Computed values

compound, symmetry, system, method, result
GaAlB2N4, Cm, "+3% uniaxial strain along [001], other dimensions held", DFT (PBEsol), mean distance to the nearest neighbour 1.678 Å; shortest distance from B to its first shell of neighbours 1.538 Å; longest distance from B to its first shell of neighbours 1.726 Å
HfSnSe4, Imma, same cell size and shape as HfSnS4, DFT (PBEsol), mean distance to the nearest neighbour 2.638 Å; mean distance from the Se site to its 3 nearest neighbours 2.659 Å
alpha-cadmium sulfate, Pmn21, +3% biaxial (100) strain at constant perpendicular cell length, DFT (PBE), mean distance to the nearest neighbour 1.629 Å; shortest distance from S to its first shell of neighbours 1.476 Å; longest distance from S to its first shell of neighbours 1.519 Å
AuCdSn2, P-3m1, "+3% biaxial strain in the (10-10) plane, other dimensions held", DFT (PBEsol), mean distance to the nearest neighbour 2.867 Å; shortest distance from Sn to its first shell of neighbours 2.860 Å; longest distance from Sn to its first shell of neighbours 3.161 Å
ScIn3Al2N6, Cm, +3.6% [100]/[010] shear strain, DFT (PBEsol), mean distance to the nearest neighbour 1.983 Å; shortest distance from In to its first shell of neighbours 2.099 Å; longest distance from In to its first shell of neighbours 2.191 Å
HfNbN2, Cm, +2% biaxial (001) strain at constant perpendicular cell length, DFT (r2SCAN), mean distance to the nearest neighbour 2.221 Å; shortest distance from N to its first shell of neighbours 2.189 Å; longest distance from N to its first shell of neighbours 2.426 Å
Co4GeSi3, R3, +0.75% shear strain between [0001] and [11-20], DFT (PBEsol), mean distance to the nearest neighbour 2.311 Å; shortest distance from Co to its first shell of neighbours 2.296 Å; longest distance from Co to its first shell of neighbours 2.769 Å
W2Mo2SeTe7, Pm, +2% biaxial (001) strain at constant perpendicular cell length, PBE+D3(BJ), mean distance to the nearest neighbour 2.704 Å; shortest distance from W to its first shell of neighbours 2.529 Å; longest distance from W to its first shell of neighbours 2.905 Å